DFT results

| Formula | Case | Method | Remark | Zr 3d5/2 core ionization energy (relative to the vacuum level of the surface with no adsorbate, calibrated using one experimental peak) [eV] |
|---|---|---|---|---|
| hydroxylated monoclinic ZrO2(-111), with 4.5 bridging OH per nm² | surface Zr atom (bonded to 6 O, and to N of the adsorbate; 1.1 Å below the adsorbate-free surface's top heavy atom) beside intact adsorbed Hf(NMe2)4, coverage 0.75 per nm² | PBEsol ΔSCF on r2SCAN+rVV10 geometries | its lab check passed, but had no case like this; its calibration, in a metal, may not carry over; a bond of the surface opens; less sure for a transition metal in a compound | 185.99 |